Computed values

Ta2CoRh in P4/mmm, #123 was studied in DFT-r2SCAN, where its DOS at E_F with SOC equals 0.61 per eV per atom and its cohesive energy per atom with spin-orbit coupling (SOC) equals 6.53 eV per atom.